Crystal, Space group, System, Functional, Remark, Result, measured
HfMnF6, No. 225, -, AM05, -, largest local spin magnetic moment μ_spin 4.620 Bohr magnetons, -
GaLi3, No. 225, -, PET-OMat-S (machine-learned potential), without LO-TO splitting, top zone-centre optical mode 377 cm-1, -
Al4Pt, No. 166, at the lattice parameters of NiAl4, PBEsol, -, average DOS within approximately ±0.2 eV of the Fermi level 0.353 states/eV per atom, -
AsOF, No. 33, -, PET-OMat-S+D3(BJ) (machine-learned potential), doubtful: it relaxed to a cell whose proportions differ from the given one's by over 8%, atomic volume 17 Å3/atom, -
CO, Pnma, -, rVV10, doubtful: two programs disagree under rVV10, atomic volume 19 Å3/atom, -
Zr3ZnN4, No. 139, -, r²SCAN+D3(BJ)+SOC, -, average DOS within approximately ±0.2 eV of the Fermi level 0.227 states/eV per atom, -
TiZrHfBa3O9, No. 156, "biaxial ε_∥ = +1%, (0001) plane", LAK, -, calculated minimum direct energy gap 3.380 eV, -
PdNb, No. 123, -, LDA, -, bulk modulus 231 GPa, -
Al3GaN2Sb2, No. 35, -, HISS, -, atomic volume 19 Å3/atom, -
Ir2Zr2Ca, No. 139, "biaxial ε_∥ = -3%, (001) plane", LAK, -, atomic volume 22 Å3/atom, -
IrBaF6, No. 166, -, revTPSS, -, calculated band-gap energy 0.0 eV, -
In4As3Sb, No. 160, "biaxial ε_∥ = -0.5%, (0001) plane", r²SCAN, -, atomic volume 30 Å3/atom, -
BaBi, P-6m2, -, LDA, -, "elastic tensor component C44 18.77 GPa; Hill-averaged Poisson ratio 0.300; speed of sound (longitudinal, polycrystalline) 2.730 km s⁻¹; speed of sound (shear waves, polycrystal) 1.460 km s⁻¹; Debye temperature derived from elastic moduli 139.0 K", -
RhCr, No. 51, -, SevenNet-l3i5 (machine-learned potential), without LO-TO splitting, top zone-centre optical mode 269 cm-1, -
GaZn2SrGe, No. 44, -, r²SCAN, -, ΔH_f -0.4 eV atom⁻¹, -
InPt3, No. 65, -, PBEsol, -, room-temperature resistivity 12 μΩ·cm, -
CuNiLaSi, No. 187, -, SCAN, -, average DOS within approximately ±0.2 eV of the Fermi level 0.707 states/eV per atom, -
Ni2TiHfSi8, No. 10, -, HSEsol+SOC, -, average DOS within approximately ±0.4 eV of the Fermi level 0.260 states/eV per atom; formation energy referenced to the R-3m phases of TiNiSi4 and HfNiSi4 8.745 meV per atom, -
SnCuRuMg, No. 216, -, PBEsol+DMFT, -, maximum long-time d-shell magnetic moment in the paramagnetic phase 0.141 Bohr magnetons; maximum equal-time d-shell moment 1.366 Bohr magnetons; quasiparticle mass renormalisation 1.163, -
TaNaKRbSe4, No. 82, -, r²SCAN, -, average high-frequency dielectric constant 3.721; directionally averaged long-wavelength refractive index 1.929; n_e − n_o -0.013, -
Cd5S3Se2, No. 119, under uniaxial strain of +2% in the [001] direction, Stillinger-Weber (force field), -, "energy difference ΔE with respect to the unstrained lattice 2.511 meV per atom; σ (uniaxial, tension positive) 1.558 GPa", -
Mg3BN3, No. 123, "biaxial ε_∥ = -2%, (001) plane", r²SCAN, -, cell parameter a 3.015 Å; lattice parameter c 7.906 Å; density 2.905 g cm⁻³; mean nearest-neighbour (NN) spacing 1.748 Å; shortest bond length from B to its first coordination sphere 1.338 Å; distance from B to its farthest first-shell neighbor 1.338 Å, "Mg3BN3 (hexagonal, Mg3BN3(I), low-pressure phase, P63/mmc): density = 2.4 g/cm³ (calculated from lattice parameters)"
Y6BiO12, R-3, -1.5% biaxial strain in the (11-20) plane, MACE-MPA-0 (machine-learned potential), -, energy difference ΔE with respect to the unstrained lattice 4.574 meV per atom; average of the two in-plane principal stresses (tension taken as positive) -3.455 GPa, -
H2GaBr5, No. 1, -, HSE06+D3(BJ), -, atomic volume 27 Å3/atom, -